DFT results

* interstitial Cd in a-SiN:H with 20 at.% H, +2 charge state, Fermi level at the middle of the gap, averaged over supercells using the most stable site in each: HSE06 on r²SCAN geometries (remark: not checked against measurements; the glass is a bond-switching model) incorporation energy relative to an isolated Cd atom 1.52 eV
* extra Cu atom in amorphous hydrogenated SiC (SiC:H) containing 42% H, +1 charge state, Fermi level at the middle of the gap, averaged over supercells using the most stable site in each: r²SCAN+rVV10 on r²SCAN geometries (remark: not checked against measurements; the glass is a bond-switching model) solution energy referenced to bulk Cu 2.31 eV, incorporation energy relative to an isolated Cu atom -1.82 eV
* added Rb atom in a-SiCN:H (H content 39 at.%), +1 charge state, Fermi level at the middle of the gap, averaged over supercells using the most stable site in each: DD-PBE0 on r²SCAN geometries (remark: not checked against measurements; the glass is a bond-switching model; the glass settled further in some cells) incorporation energy relative to an isolated Rb atom -1.47 eV
* carbon-doped oxide (SiCOH) with one CH3 per Si (amorphous Si22C22O33H66 model), one HF molecule, at the minimum-energy site of one simulation cell, centre 1.72 Å from the closest atom of the guest-free glass, closest contact H···O = 1.62 Å: PBE0-D3(BJ) on r²SCAN+rVV10 geometries (remark: not checked against measurements; the glass is a bond-switching model) energy of solution from the gas phase (negative if energetically favourable) -0.44 eV